Computed values

With DFT-r2SCAN, we obtain for L12 Pt<sub>3</sub>In a Drude plasma frequency of 5.0 eV, an rms Fermi velocity of 0.44 ×10⁶ m/s, a total density of states at E<sub>F</sub> (spin up + spin down) of 0.81 per eV per atom, an electron-phonon coupling strength of 0.43, a transport e-ph coupling strength (λ<sub>tr</sub>) of 0.46 and an energy below which phonons contribute 50% of the transport coupling constant λ<sub>tr</sub> of 10 meV.

With DFT-r2SCAN, we obtain for the Sr-Ca-Al compound Sr<sub>3</sub>Ca<sub>2</sub>Al<sub>9</sub> [R-3m] a Drude plasma frequency of 3.2 eV, an rms Fermi velocity of 0.52 ×10⁶ m/s, a total density of states at E<sub>F</sub> (spin up + spin down) of 0.36 per eV per atom, an electron-phonon coupling strength of 0.31, a transport e-ph coupling strength (λ<sub>tr</sub>) of 0.33 and an energy below which phonons contribute 50% of the transport coupling constant λ<sub>tr</sub> of 23 meV.

With DFT-r2SCAN, we obtain for the Ho-Zn compound HoZn<sub>3</sub> [Pnma] a Drude plasma frequency of 3.8 eV, an rms Fermi velocity of 0.50 ×10⁶ m/s, a total density of states at E<sub>F</sub> (spin up + spin down) of 0.40 per eV per atom, an electron-phonon coupling strength of 0.42, a transport e-ph coupling strength (λ<sub>tr</sub>) of 0.43 and an energy below which phonons contribute 50% of the transport coupling constant λ<sub>tr</sub> of 11 meV.

Calculations on TiTaN (titanium tantalum nitride) [P3m1] with DFT-r2SCAN yield a Drude plasma frequency of 3.4 eV, an rms Fermi velocity of 0.47 ×10⁶ m/s, an Allen–Dynes logarithmically averaged phonon energy of 26 meV, an Allen–Dynes root-mean-square phonon frequency ω<sub>2</sub> of 38 meV, a λ⟨ω²⟩ of 320 meV² and a phonon energy at which the cumulative electron-phonon coupling λ(ω) reaches half its total of 24 meV.

With PBEsol with spin–orbit coupling, we obtain for ordered Sn<sub>0.75</sub>Ge<sub>0.25</sub> [P-4m2] a Drude plasma frequency in the a direction of 1.5 eV and a ħω_p,c of 1.4 eV.

With DFT-r2SCAN, we obtain for Ru2B3 [P63/mmc] a Drude plasma frequency in the a direction of 5.2 eV and a ħω_p,c of 4.3 eV.

Calculations on L10 NiZn with DFT-r2SCAN yield a Drude plasma frequency of 6.5 eV, an rms Fermi velocity of 0.83 ×10⁶ m/s, a total density of states at E<sub>F</sub> (spin up + spin down) of 0.27 per eV per atom, an electron-phonon coupling strength of 0.13, a transport e-ph coupling strength (λ<sub>tr</sub>) of 0.15 and an energy below which phonons contribute 50% of the transport coupling constant λ<sub>tr</sub> of 17 meV.

With DFT-r2SCAN, we obtain for the Ta-W compound Ta<sub>3</sub>W [Immm] a Drude plasma frequency of 6.8 eV, an rms Fermi velocity of 0.61 ×10⁶ m/s, a total density of states at E<sub>F</sub> (spin up + spin down) of 0.85 per eV per atom, an electron-phonon coupling strength of 0.53, a transport e-ph coupling strength (λ<sub>tr</sub>) of 0.50 and an energy below which phonons contribute 50% of the transport coupling constant λ<sub>tr</sub> of 16 meV.

Calculations on the Mg-Ta-Ru-Rh compound MgTaRuRh [F-43m] with DFT-r2SCAN yield a Drude plasma frequency of 1.7 eV, an rms Fermi velocity of 0.46 ×10⁶ m/s, a total density of states at E<sub>F</sub> (spin up + spin down) of 0.08 per eV per atom, an electron-phonon coupling strength of 0.04, a transport e-ph coupling strength (λ<sub>tr</sub>) of 0.04 and an energy below which phonons contribute 50% of the transport coupling constant λ<sub>tr</sub> of 20 meV.

Calculations on the Zr-Rh-Ir-In compound Zr<sub>3</sub>RhIrIn<sub>3</sub> [P-6] with PBEsol with spin–orbit coupling yield a Drude plasma frequency of 3.1 eV, an rms Fermi velocity of 0.43 ×10⁶ m/s, a total density of states at E<sub>F</sub> (spin up + spin down) of 0.40 per eV per atom, an electron-phonon coupling strength of 0.30, a transport e-ph coupling strength (λ<sub>tr</sub>) of 0.33 and an energy below which phonons contribute 50% of the transport coupling constant λ<sub>tr</sub> of 14 meV.

With DFT-r2SCAN, we obtain for LaMgAg [P-62m] a Drude plasma frequency of 3.1 eV, an rms Fermi velocity of 0.31 ×10⁶ m/s, an Allen–Dynes logarithmically averaged phonon energy of 8.6 meV, an Allen–Dynes root-mean-square phonon frequency ω<sub>2</sub> of 11 meV, a λ⟨ω²⟩ of 87 meV² and a phonon energy at which the cumulative electron-phonon coupling λ(ω) reaches half its total of 8.2 meV.

Calculations on In<sub>2</sub>BiTe (indium bismuth telluride) [R-3m] with DFT-r2SCAN yield a Drude plasma frequency of 5.9 eV, an rms Fermi velocity of 1.04 ×10⁶ m/s, an Allen–Dynes logarithmically averaged phonon energy of 7.2 meV, an Allen–Dynes root-mean-square phonon frequency ω<sub>2</sub> of 8.7 meV, a λ⟨ω²⟩ of 51 meV² and a phonon energy at which the cumulative electron-phonon coupling λ(ω) reaches half its total of 8.8 meV.

With DFT-r2SCAN, we obtain for ScRhIrSi2 [I-4m2] a Drude plasma frequency of 4.5 eV, an rms Fermi velocity of 0.53 ×10⁶ m/s, a total density of states at E<sub>F</sub> (spin up + spin down) of 0.43 per eV per atom, an electron-phonon coupling strength of 0.35, a transport e-ph coupling strength (λ<sub>tr</sub>) of 0.38 and an energy below which phonons contribute 50% of the transport coupling constant λ<sub>tr</sub> of 18 meV.

With PBEsol with spin–orbit coupling, we obtain for ZrTe<sub>4</sub> (zirconium telluride) [P4/mcc] a Drude plasma frequency of 2.2 eV, an rms Fermi velocity of 0.44 ×10⁶ m/s, a total density of states at E<sub>F</sub> (spin up + spin down) of 0.31 per eV per atom, an electron-phonon coupling strength of 0.28, a transport e-ph coupling strength (λ<sub>tr</sub>) of 0.31 and an energy below which phonons contribute 50% of the transport coupling constant λ<sub>tr</sub> of 12 meV.

Calculations on CuGe (copper germanide) [P6<sub>3</sub>/mmc] with DFT-r2SCAN yield a Drude plasma frequency of 8.7 eV, an rms Fermi velocity of 1.17 ×10⁶ m/s, a total density of states at E<sub>F</sub> (spin up + spin down) of 0.32 per eV per atom, an electron-phonon coupling strength of 0.61, a transport e-ph coupling strength (λ<sub>tr</sub>) of 0.66 and an energy below which phonons contribute 50% of the transport coupling constant λ<sub>tr</sub> of 8.8 meV.

With DFT-r2SCAN, we obtain for Ti<sub>6</sub>CN<sub>5</sub> [C2/m] a Drude plasma frequency of 5.4 eV, an rms Fermi velocity of 0.56 ×10⁶ m/s, an Allen–Dynes logarithmically averaged phonon energy of 38 meV, an Allen–Dynes root-mean-square phonon frequency ω<sub>2</sub> of 46 meV, a λ⟨ω²⟩ of 1100 meV² and a phonon energy at which the cumulative electron-phonon coupling λ(ω) reaches half its total of 36 meV.